First-principles data

Hf4N5 [I4/m] was studied in r2SCAN, where its reflectivity at 450 nm equals 30 %, its reflectivity at 550 nm equals 19 %, its reflectivity at 633 nm equals 14 % and its reflectivity at 650 nm equals 13 %.
Within r2SCAN, the Mössbauer signal from 193Ir nuclei in Ir9 Ni1 Ru2 [P4/mmm] is found to have an average isomer shift relative to Ir metal of 0.40 mm/s.
Within r2SCAN, Hf3 Ni2 Rh1 [Cmmm] is found to have an intraband plasma frequency of 4.29 eV, a root-mean-square Fermi velocity of 4.17 ×10⁵ m/s, a resistivity–mean free path product (ρλ) of 11.7 ×10⁻¹⁶ Ω m², a plasma frequency along the direction where it is lowest of 3.15 eV, a maximum plasma energy ħω_p of 5.53 eV and a ρ0λ along the best axis of 7.33 ×10⁻¹⁶ Ω m².
Ni1 Ru1 V2 [P4/mmm] was studied in r2SCAN, where its ρ × λ (worst axis) equals 11.1 ×10⁻¹⁶ Ω m².